Computed values

[DFT-r2SCAN] GeSi5 (#8), antimony-for-germanium substitution (site 1 of 2), 16.7% Sb: cell length a = 10.79 Å, b-axis lattice constant = 3.914 Å, lattice parameter c = 12.66 Å, average nearest-neighbor distance at the 4-coordinate dopant site = 2.581 Å, ΔV_atom/V_atom = 1.163 %